Within r2SCAN+rVV10, Cs3OF [No. 11] is found to have a volume of 30 Å³/atom.

A germanium substitutional on phosphorus (Ge_{P}) in BaP3 [No. 12] (4i site, fractional coordinates 0.41, 0, 0.02, growth regime where this defect forms most readily) was studied in r2SCAN+rVV10 with HSE06 band edges, where its formation energy with Fermi level in mid gap equals 0.81 eV.

Within r2SCAN with HSE06 band edges, a chlorine substitutional on oxygen (Cl_{O}) in Mg3TeO6 [No. 148] (Wyckoff position 18f (0.03, 0.2, 0.4)) is found to have an emission width at 300 K (hole capture at charge 0) of 0.80 eV.

Within HSE06, a (110)-oriented surface of Mg2GaPN4 [No. 31] (top layer Ga, then N, from the bulk band edges) is found to have an ionization energy of 5.0 eV.